DFT results

| crystal | space group | case | method | remark | result |
|---|---|---|---|---|---|
| amorphous oxide with a metal composition of In:Ga:Zn = 3:2:1 | - | O atom (of a hydroxyl; neighbours Zn at 2.14 Å (which has 5 O), In at 2.18 Å (5 O), In at 2.36 Å (6 O), In at 2.50 Å (6 O); H at 0.978 Å; 0.98 Å from the defect) at interstitial H (charge +1; as a hydroxyl; nearest metals In at 2.3 Å, In at 2.5 Å, In at 2.6 Å, Zn at 2.7 Å and In at 2.8 Å) | DFT (r2SCAN) | not checked against measurements; a learned potential made the glass; without the cell's charged background, about 0.2 eV higher per unit of positive charge; with the core hole its sign may differ | O 1s XPS binding energy shift (initial-state approximation) referenced to the mean of all O sites in the defect-free film 0.54 eV; initial-state contribution to the O 1s binding energy shift, referenced to the same atom with no defect present 1.28 eV |
| the reaction AlH(CH3)2Cl* → Al(CH3)2Cl* + H* on Al-terminated Ni2Al3(10-11) | - | - | optB88-vdW//rev-vdW-DF2 | the same calculation in rev-vdW-DF2 missed its lab check | forward barrier E_a,fwd, referenced to the adsorbed reactant 0.44 eV |
| amorphous oxide with a metal composition of In:Ga:Zn = 2:3:1 | - | In atom (bonded to 6 O; 3.92 Å from the defect) at an O vacancy holding two H (charge 0; as two H on metals; the missing O was bonded to 1 In and 2 Ga; nearest metals In at 1.9 Å, Ga at 2.0 Å, Ga at 2.5 Å, Ga at 3.2 Å and Ga at 3.6 Å) | DFT (r2SCAN) | not checked against measurements; a learned potential made the glass; includes a lasting rearrangement of the glass; with the core hole its sign may differ | In 1s XPS binding energy shift (initial-state approximation) referenced to the mean of all In sites in the defect-free film 0.12 eV; initial-state contribution to the In 1s binding energy shift, referenced to the same atom with no defect present 0.10 eV |
| clean Si(100)-p(2×2) with buckled dimers | - | C atom (bonded to 2 H, N and C; one of 4 alike) of intact adsorbed SiH2(NEt2)2, surface coverage 0.42 nm⁻² | HSE06 ΔSCF on r²SCAN+rVV10 geometries | its lab check passed, but had no case like this; partly dissociated, with a bond stretched by over 18%; at best metastable, as a reacted form is lower | E_B(C 1s) (adsorbate-free surface E_vac = 0, calibrated to one experimental line) 290.60 eV |
| Ni3Si | Pm-3m | Pt migration by the vacancy mechanism, on Ni's site, paired with a vacancy of Ni, rich limits set by the pure elements or spontaneous vacancies, ignoring other compounds | PBEsol on r²SCAN geometries | the same calculation in r2SCAN missed its lab check; an upper bound; diffusion in real samples may be far faster | Q with thermal equilibrium vacancies (Ni-rich limit) 2.76 eV; Q with thermal equilibrium vacancies (Si-rich limit) 2.05 eV |
| Al(CH3CH(CH2)CH3)(CH3O)* on D0₂₃-ZrAl3(110) (Al-terminated) | - | - | optB88-vdW//rev-vdW-DF2 | the same calculation in rev-vdW-DF2 missed its lab check | E_f (vs. Al(s), CH4(g), H2O(g), H2(g)) 0.86 eV |
| interstitial O near the interface of amorphous HfO2 on amorphous InGaZnO4 | - | 0.0 Å into the amorphous HfO2 from interface 1, bonded to 2 O at charge +2, bonded to 1 Ga + 1 Hf + 1 Zn at charge -2 | hybrid DFT (HSE06) | one site in one model; includes a wider rearrangement of the stack; the defect moves or rebonds away from this site; this method missed its lab check | U_eff = E(q+1) + E(q−1) − 2E(q) at q = 0 2.02 eV |
| cubic indium phosphide | #216 | indium vacancy paired with silicon on the indium site, defect charge -1, C1 point symmetry | HSE06 at r²SCAN's lattice | - | Si–P separation averaged over 4 neighbours of the defect's silicon atom (64-site supercell, single-k-point sampling) 2.311 angstrom |